R-Nb2O5, uniaxial [100] strain of +1% by GGA-PBEsol → d_max from Nb to its first coordination shell 2.208 Å, average transverse strain -0.342 %
monoclinic As4MoNb in Cm, uniaxial [010] strain of -1.2% by r²SCAN → d_max from Nb to its first coordination shell 3.336 Å, average transverse strain 0.300 %
orthorhombic N5Nb2Ta3 in Amm2 by r²SCAN → d_max from Nb to its first coordination shell 2.251 Å
orthorhombic N3Nb2Ta in Pmn21 by r²SCAN → d_max from Nb to its first coordination shell 2.241 Å
monoclinic MoNbO4 in C2/m, under biaxial strain of -1.2% in the (010) plane by r²SCAN → d_max from Nb to its first coordination shell 2.076 Å, out-of-plane strain normal to (010) 0.196 %
orthorhombic MoNb2W in Pmm2, under biaxial strain of +1% in the (001) plane by GGA-PBE → d_max from Nb to its first coordination shell 3.281 Å, out-of-plane strain normal to (001) -1.023 %
monoclinic Mo2NbW in P2/m, under biaxial strain of +1% in the (001) plane by GGA-PBE → d_max from Nb to its first coordination shell 2.799 Å, out-of-plane strain normal to (001) -0.930 %
orthorhombic Hf3Nb4 in Fmm2 by GGA-PBE → d_max from Nb to its first coordination shell 3.474 Å
orthorhombic AlNbO4 in Cmmm, uniaxial [001] strain of +2% by LDA → d_max from Nb to its first coordination shell 1.984 Å, average transverse strain -0.632 %
monoclinic C5Hf3Nb3 in Cm, under biaxial strain of -3% in the (100) plane by GGA-PBE → d_max from Nb to its first coordination shell 2.293 Å, out-of-plane strain normal to (100) 1.985 %
orthorhombic AsNb2P in Imm2, under biaxial strain of +1% in the (001) plane by GGA-PBE → d_max from Nb to its first coordination shell 2.637 Å, out-of-plane strain normal to (001) -0.930 %
Nb8CN7 in C2/m, +0.5% uniaxial strain along [100] by r²SCAN → d_max from Nb to its first coordination shell 2.226 Å, average transverse strain -0.126 %